DFT results

According to B3LYP-D4/C-PCM with 12 explicit outer waters, [Cr(C₂HO₄)(H₂O)₄]²⁺ dissolved in water (octahedral, quartet, ligand bound by 2 carboxyl O, protonated at carboxyl O; ligand, in any protonation state: oxalate) has an average Cr–O(carboxyl) bond length of 1.996 Å, an average Cr–O distance to the coordinated water molecules of 1.994 Å, a H-bond count with outer waters (solute as donor) of 9 and a total number of HBs accepted from the outer solvating waters of 2.